Simulation summary

Formula & Space group & System & Theory & Remark & Electron affinity [eV] \\
\hline
ZrTeHI & R3m & isolated sheet, 2-layer slab & HSE06+D3(BJ) & doubtful & 2.49 \\
(100)-oriented orthorhombic perovskite ScAlO$_3$ surface & - & film 5.2 angstroms in thickness & HISS & - & 2.14 \\
Hf$_2$Sn$_3$S$_9$Se & Cm & isolated sheet, 1 monolayer & r2SCAN+D3(BJ) & - & 5.26 \\
(010)-oriented SrN$_6$ surface & Fddd & film 5.7 angstroms in thickness & LDA & - & 2.26 \\
ZrSe$_2$I$_2$ & - & P on the Se site (site 1 of 2) in a sheet, substituted fraction x = 1/12 & GGA-PBEsol & doubtful & 5.02 \\
YBiO4 & C2/c & (010) surface, 5.5 Å film & vdW-DF-C09 & - & 5.40 \\
CaSn$_2$Br$_6$ & C2/m & isolated sheet, 1 monolayer & LDA & - & 4.09 \\
(101)-oriented BaIn$_2$Te$_4$ surface & P4/nbm & film 10.9 angstroms in thickness & r2SCAN+D4 & - & 4.07 \\
(11$\bar{2}$0)-oriented BeZnTe$_2$ surface & P3m1 & film 6.2 angstroms in thickness & HSE12s & - & 3.56 \\
(100)-oriented YSc$_2$Sb$_3$ surface & I4/mmm & film 4.2 angstroms in thickness & HSE & - & 3.72 \\
(010)-oriented ZrSSe surface & Pnma & film 7.7 angstroms in thickness & revTPSS & - & 4.57 \\
YScIn2N4 & I-4m2 & (100) surface, 9.4 Å film & vdW-DF3-opt1 & - & 3.30 \\
In8Te5SeS2 & - & sheet & r²SCAN & doubtful & 4.23 \\
(100)-oriented arsenopyrite-type FeAsTe surface & - & film 11.2 angstroms in thickness & WC & - & 4.69 \\
(110)-oriented Rb$_2$AgRhCl$_6$ surface & Fm$\bar{3}$m & film 7.0 angstroms in thickness & vdW-DF & - & 5.11 \\
(11$\bar{2}$0)-oriented K$_2$Na$_2$HgAs$_2$ surface & R$\bar{3}$m & film 8.0 angstroms in thickness & HSE & - & 2.46 \\
BiSF & Pnma & isolated sheet, 2-layer slab & vdW-DF2 & - & 4.38 \\
(010)-oriented orthorhombic YbF$_3$ surface & - & film 13.5 angstroms in thickness & GGA-PBEsol & 4f levels left out & 2.31 \\
Pb2OF2 & P42/nmc & (100) surface, 12.3 Å film & GGA-PBEsol & - & 3.24 \\
(100)-oriented La$_2$OSe$_2$ surface & Cmc2$_1$ & film 8.3 angstroms in thickness & vdW-DF3-opt2 & - & 2.84 \\
(001)-oriented In$_2$GaAlSe$_6$ surface & C2/c & film 5.3 angstroms in thickness & r²SCAN & - & 3.94 \\
(11$\bar{2}$0)-oriented In$_5$N$_3$P$_2$ surface & R3m & film 3.7 angstroms in thickness & LDA & - & 4.29 \\
(010)-oriented TlInF$_3$ surface & C2/m & film 4.4 angstroms in thickness & LDA & - & 3.62 \\
(100)-oriented Cu$_2$SnS$_3$ surface & Cmc2$_1$ & film 5.7 angstroms in thickness & GGA-PBEsol & - & 4.59 \\